Simulation summary

Task: estimate the MGGAC result for the (10-11) surface plane of LaC8 (P6/mmm, hexagonal) (slab thickness = 6.3 Å).
Answer: density of states within about 0.2 eV of the Fermi level 0.150 states/eV per atom